Formula	System	Method	Remark	Result
2-atom Fe cluster on β-Si₃N₄(10-10) with 4.5 NH₂ and 4.5 NH per nm²	lowest-energy flat-lying configuration	r2SCAN+rVV10	the flat form isn't level	minimum Fe-Fe interatomic distance in the cluster 2.11 angstrom; shortest distance to a surface N atom 2.12 angstrom; overall charge state of the cluster from Bader charge analysis 0.01 e; total Hirshfeld spin moment of the cluster 6.0 μ_B; binding energy of the cluster to the surface, relative to the free cluster in the same frozen geometry (positive if bound) 1.75 eV
Fe_6/CH₃–Si(111) (one CH₃ on each top-layer Si atom)	minimum-energy piled-up or vertical arrangement	r2SCAN+rVV10	may include a change of the surface itself; an atom lies within the surface; the lowest form lies wholly beneath the top layer; its magnetic state differs between methods	minimum Fe-Fe interatomic distance in the cluster 2.41 angstrom; shortest distance to a surface Si atom 2.21 angstrom; total Hirshfeld spin moment of the cluster 6.0 μ_B; binding energy of the cluster to the surface, relative to the free cluster in the same frozen geometry (positive if bound) 13.19 eV